Calculated properties

Nb4InGaC2 [P-6m2] by PBEsol (remark: without LO-TO splitting) -> highest optical phonon frequency at Γ 652 cm^-1
Sc3Co2Ga [P4/mmm], -3.6% uniaxial strain along [001] by r2SCAN (remark: without LO-TO splitting) -> highest optical phonon frequency at Γ 292 cm^-1
BCu₂InSe₄ [I4̄] by SG4 (remark: without LO-TO splitting) -> highest optical phonon frequency at Γ 538 cm^-1
BaLaNiO4 [I4mm] by r2SCAN (remark: without LO-TO splitting) -> highest optical phonon frequency at Γ 522 cm^-1